DFT results

amorphous In-Ga-Zn oxide (In:Ga:Zn = 2:1:1), O atom (of those within 4 Å) whose 1s level changes most at interstitial H (charge -1) | LAK ΔSCF on r2SCAN geometries (remark: not checked against measurements; a learned potential made the glass; without the cell's charged background, about 0.2 eV higher per unit of positive charge; some sites include a lasting rearrangement of the glass; most sites probably have a lower form) | core-level O 1s binding-energy shift (relative to its element's mean in the defect-free film, mean over the 3 sites where it's bonded to 1 In, 1 Ga and 1 Zn) -0.30 eV
cuprite Cu₂O, Naᵢ defect | r2SCAN with HSE06 band edges (remark: a lower state may be missing; spin-orbit coupling matters here, and is left out; the carriers probably lie mostly on the host's atoms) | transition level above valence band (+1/0) 1.47 eV | transition level below conduction band (+1/0) 0.56 eV
α-cristobalite SiO2(101) with 4.9 single silanols per nm², reaction O-HfBr3* + H2O + H2O → O-HfBr2(OH)* + HBr + H2O (co-reactant's ligand exchange; following O-H* + HfBr4 → O-HfBr3* + HBr; the grafted Hf is bonded to one O and one OH of the surface), 1.63 nm² cell | RPBE//r2SCAN+rVV10 (remark: not checked against measurements) | co-adsorption energy of both molecules before reaction (negative if bound) -0.80 eV | reaction energy (from the separated reactants to the separated products) 0.17 eV
gaseous GeF4, name: germanium tetrafluoride | B2GP-PLYP-D3(BJ)//ωB97X-D3(BJ) (remark: not checked against measurements) | adiabatic ionization energy 14.93 eV | vertical electron affinity 0.19 eV | adiabatic electron affinity 1.37 eV | anion vertical detachment energy 3.63 eV
beta-Si3N4 (P63/m), Ge on Si's site next to a vacancy of N, on the N site with 3 Si neighbours at a mean 1.73 Å, net spin 0 μB at charge +1 and 1 μB at charge 0, in a metastable form at charge +1 | DFT (r2SCAN) (remark: such energies were too low in their lab check) | vertical emission energy if radiative (electron capture at charge +1) 2.09 eV | vertical photoionization energy (electron release from charge 0) 3.99 eV | vertical emission energy if radiative (hole capture at charge 0) 0.99 eV | vertical photoionization energy (hole release from charge +1) 2.90 eV
reaction SiH₃SiH₂* → SiH₃* + SiH₂* on Si-terminated PtSi(011) (axes b < a < c) | rev-vdW-DF2 (remark: this method missed its lab check) | activation barrier from the adsorbed reactant 0.71 eV
A-La₂O₃, As_La defect, using elemental reference phases for the atomic chemical potentials | rev-vdW-DF2 with HSE06 band edges (remark: not checked against measurements) | formation energy with Fermi level in mid gap 6.03 eV | most stable charge with Fermi level in mid gap 0.00 e
Si (Fd-3m) with N on 1.56% of the Si sites (7.7×10²⁰ cm⁻³), periodic array of neutral dopants, at the undoped r2SCAN lattice, site symmetry 3m, no spin-orbit coupling | DFT (r2SCAN) (remark: not checked against measurements; another form is close in energy, and other methods may prefer it; other states lie between the host-like edges) | calculated change in the band gap on doping (between the host-like band edges) -0.020 eV